Computed values

Al$_{2}$PtIr in P4/mmm, #123, +3% biaxial strain in the (001) plane by WC (remark: doubtful) → mean carrier speed at the Fermi energy 6.989 10⁵ m/s
rock-salt AgF in Fm-3m by DFT (PBE) → mean carrier speed at the Fermi energy 2.005 10⁵ m/s
L12 Cu$_{3}$Au in Pm$\bar{3}$m, #221, -0.8% biaxial strain in the (001) plane by DFT (PBE) (remark: doubtful) → mean carrier speed at the Fermi energy 8.294 10⁵ m/s
Mo$_{2}$Nb in P$\bar{3}$m1, #164, +1.2% biaxial strain in the (0001) plane by r2SCAN meta-GGA (remark: doubtful) → mean carrier speed at the Fermi energy 7.553 10⁵ m/s, E(ε) − E(0) 4.609 meV per atom
B2 PdMn in Pm-3m by r2SCAN meta-GGA (remark: not the ground state; doubtful) → mean carrier speed at the Fermi energy 5.436 10⁵ m/s
NbV in Pm-3m, on the lattice of NbW by DFT (PBE) → mean carrier speed at the Fermi energy 3.740 10⁵ m/s, spin polarization around the Fermi energy -22.45 %
ordered Si$_{0.5}$Ge$_{0.5}$ in P6$_{3}$/mmc, #194 by DFT-LDA → mean carrier speed at the Fermi energy 11.69 10⁵ m/s
Cd in R-3m by r2SCAN meta-GGA (remark: doubtful) → mean carrier speed at the Fermi energy 14.61 10⁵ m/s
CrZrN$_{2}$ in P$\bar{6}$m2, #187 by AM05 (remark: doubtful) → mean carrier speed at the Fermi energy 2.578 10⁵ m/s
α′-InAg$_{3}$ by revPBE → mean carrier speed at the Fermi energy 11.64 10⁵ m/s
TiVSi2 in Cmmm, at 4 GPa by LAK (remark: doubtful) → mean carrier speed at the Fermi energy 3.922 10⁵ m/s
AuCu3-type In$_{3}$Sc by DFT (PBEsol) (remark: doubtful) → mean carrier speed at the Fermi energy 5.948 10⁵ m/s
MnTe (manganese telluride) in P6$_{3}$/mmc, #194, +1.5% shear strain between [0001] and [1-100] by LDA (VWN) → mean carrier speed at the Fermi energy 3.007 10⁵ m/s, max. atomic spin moment m$_{s}$ 3.670 Bohr magnetons; vs experiment: unstrained MnTe (NiAs type, P63/mmc): ordered moment 5 μB (for Mn)
CoNiSnSi in P4mm, -1.5% biaxial strain in the (001) plane, other dimensions held by DFT-LDA → mean carrier speed at the Fermi energy 3.597 10⁵ m/s, E(ε) − E(0) 7.029 meV per atom, mean biaxial stress (tension positive) -5.785 GPa
CuGa$_{2}$ in P4/mmm, #123 by WC (remark: doubtful) → mean carrier speed at the Fermi energy 10.63 10⁵ m/s
B2 MgRh by SCAN → mean carrier speed at the Fermi energy 7.272 10⁵ m/s